First-principles data

At the vdW-DF3-opt2 level, ordered In0.2Ga0.2Al0.6N [R3m, No. 160] (+3% (0001) biaxial strain) shows a calculated E_g of 1.31 eV.